Simulation summary

Task: estimate the PET-OMat-S (machine-learned potential) result for AlBaCu2 (P63/mmc).
Answer: volume per atom 23.1 A^3/atom